We ran r2SCAN on the 13 O atoms (those within 4 Å of the defect) at an O vacancy holding one H (charge +1; as H on metal; the missing O was bonded to 1 In, 1 Ga and 1 Zn; nearest metals Zn at 1.7 Å, In at 2.1 Å, Ga at 2.5 Å, Ga at 3.0 Å and Zn at 3.6 Å) in amorphous In-Ga-Zn-O (In:Ga:Zn = 2:1:1) (remark: not checked against measurements; a learned potential made the glass; includes a lasting rearrangement of the glass; without the cell's charged background, about 0.2 eV higher per unit of positive charge) and found that its mean initial-state chemical shift in O 1s binding energy with respect to the same sites in the defect-free host is 0.21 eV.
We ran r2SCAN on the 11 O atoms (those within 4 Å of the defect) at interstitial H (charge -1; as H on metal; nearest metals Zn at 1.7 Å, Zn at 1.7 Å, In at 2.7 Å, In at 3.0 Å and Zn at 3.0 Å) in amorphous In-Zn oxide (In:Zn = 1:5) (remark: not checked against measurements; a learned potential made the glass; usually not the lowest form at this charge; without the cell's charged background, about 0.2 eV higher per unit of positive charge) and found that its mean initial-state chemical shift in O 1s binding energy with respect to the same sites in the defect-free host is -0.01 eV.
When the 12 O atoms (those within 4 Å of the defect) at an O vacancy (charge +2; the missing O was bonded to 1 Ga and 2 Zn; nearest metals Zn at 2.3 Å, Ga at 2.3 Å, Ga at 3.0 Å, Zn at 3.2 Å and Ga at 3.8 Å) in low-density a-InGaZnO4 (ρ = 5.53 g/cm³) is calculated with r2SCAN (remark: not checked against measurements; a learned potential made the glass; includes a lasting rearrangement of the glass; without the cell's charged background, about 0.2 eV higher per unit of positive charge), the mean initial-state chemical shift in O 1s binding energy with respect to the same sites in the defect-free host is 0.03 eV.
When the 11 O atoms (those within 4 Å of the defect) at an O vacancy (charge +2; the missing O was bonded to 3 Ga; nearest metals Ga at 1.8 Å, Ga at 2.2 Å, Ga at 2.4 Å, Ga at 2.4 Å and Ga at 3.2 Å) in amorphous Ga2O3 (a-Ga2O3) is calculated with r2SCAN (remark: not checked against measurements; a learned potential made the glass; includes a lasting rearrangement of the glass; without the cell's charged background, about 0.2 eV higher per unit of positive charge), the mean initial-state chemical shift in O 1s binding energy with respect to the same sites in the defect-free host is 0.35 eV.
When the 12 O atoms (those within 4 Å of the defect) at interstitial H (charge -1; as H on metal; nearest metals In at 1.9 Å, In at 2.1 Å, In at 3.0 Å, Zn at 3.3 Å and Ga at 3.6 Å) in amorphous In-Ga-Zn-O (In:Ga:Zn = 4:2:3) is calculated with r2SCAN (remark: not checked against measurements; a learned potential made the glass; usually not the lowest form at this charge; without the cell's charged background, about 0.2 eV higher per unit of positive charge), the mean initial-state chemical shift in O 1s binding energy with respect to the same sites in the defect-free host is -0.11 eV.
When the 12 O atoms (those within 4 Å of the defect) at an O vacancy holding one H (charge +1; as H on metal; the missing O was bonded to 3 In; nearest metals In at 1.9 Å, In at 2.3 Å, In at 2.4 Å, In at 3.4 Å and In at 4.0 Å) in amorphous In2O3 (a-In2O3) is calculated with r2SCAN (remark: not checked against measurements; a learned potential made the glass; without the cell's charged background, about 0.2 eV higher per unit of positive charge), the mean initial-state chemical shift in O 1s binding energy with respect to the same sites in the defect-free host is 0.17 eV.
When the 12 non-hydroxyl O atoms (those within 4 Å of the defect) at interstitial H (charge -1; as a hydroxyl; nearest metals In at 2.5 Å, Ga at 2.5 Å, In at 2.6 Å, In at 2.6 Å and In at 2.9 Å) in In-Ga-O in the amorphous phase (In:Ga at. ratio 2:1) is calculated with r2SCAN (remark: not checked against measurements; a learned potential made the glass; it may ionize in a larger cell; metals trap two of the electrons, and in HSE06 such forms are almost never as stable as charge +1; includes a lasting rearrangement of the glass; without the cell's charged background, about 0.2 eV higher per unit of positive charge), the mean initial-state chemical shift in O 1s binding energy with respect to the same sites in the defect-free host is -0.02 eV.
We ran r2SCAN on the 12 O atoms (those within 4 Å of the defect) at an O vacancy (charge 0; the missing O was bonded to 3 In; nearest metals In at 1.7 Å, In at 2.0 Å, In at 2.6 Å, Zn at 3.3 Å and In at 3.6 Å) in amorphous In-Ga-Zn-O (In:Ga:Zn = 3:1:1) (remark: not checked against measurements; a learned potential made the glass) and found that its mean initial-state chemical shift in O 1s binding energy with respect to the same sites in the defect-free host is -0.06 eV.
We ran r2SCAN on the 10 non-hydroxyl O atoms (those within 4 Å of the defect) at interstitial H (charge -1; as a hydroxyl; nearest metals Zn at 2.4 Å, In at 2.5 Å, In at 2.6 Å, In at 2.9 Å and In at 3.1 Å) in amorphous In-Ga-Zn-O (In:Ga:Zn = 5:1:3) (remark: not checked against measurements; a learned potential made the glass; it may ionize in a larger cell; metals trap two of the electrons, and in HSE06 such forms are almost never as stable as charge +1; includes a lasting rearrangement of the glass; without the cell's charged background, about 0.2 eV higher per unit of positive charge) and found that its mean initial-state chemical shift in O 1s binding energy with respect to the same sites in the defect-free host is -0.01 eV.
When the 12 O atoms (those within 4 Å of the defect) at an O vacancy holding one H (charge +1; as H on metal; the missing O was bonded to 1 In, 2 Ga and 1 Zn; nearest metals Ga at 1.8 Å, Ga at 2.1 Å, In at 2.2 Å, Zn at 2.4 Å and Zn at 3.6 Å) in amorphous In-Ga-Zn-O (In:Ga:Zn = 1:2:1) is calculated with r2SCAN (remark: not checked against measurements; a learned potential made the glass; without the cell's charged background, about 0.2 eV higher per unit of positive charge), the mean initial-state chemical shift in O 1s binding energy with respect to the same sites in the defect-free host is 0.21 eV.
When the 11 O atoms (those within 4 Å of the defect) at an O vacancy (charge 0; the missing O was bonded to 3 In and 1 Zn; nearest metals In at 1.5 Å, Zn at 1.8 Å, In at 2.3 Å, In at 2.9 Å and Zn at 3.3 Å) in amorphous In-Ga-Zn-O (In:Ga:Zn = 5:1:6) is calculated with r2SCAN (remark: not checked against measurements; a learned potential made the glass), the mean initial-state chemical shift in O 1s binding energy with respect to the same sites in the defect-free host is 0.07 eV.
We ran PBEsol on HSE06 geometries on the model's 2 O atoms bonded to two Si and one Hf in the amorphous SiO2 on the channel's lower face in a stack of HfO2 on Si(001) with an interfacial SiO2 layer (remark: atoms' shifts narrowly missed their lab check; one small model of the interface; includes this model's interface dipole) and found that its average initial-state O 1s XPS shift from the mean binding energy inside the amorphous SiO2 on the top side of the channel is 0.81 eV, its min. initial-state O 1s CLS w.r.t. the average BE within a-SiO2 on the upper channel face is 0.72 eV and its maximum initial-state contribution to the O 1s chemical shift with respect to the interior average of the amorphous SiO2 on the channel's upper surface is 0.91 eV.